- La2AuZnSi2 in P-6m2, (11-20) surface, 8.5 Å film: HSE06 density of states within about 0.2 eV of the Fermi level 0.577 states/eV per atom
- PtTa2S4Se2 in C2/m, two-dimensional crystal, 2 layers: r²SCAN+D3(BJ) density of states within about 0.2 eV of the Fermi level 0.152 states/eV per atom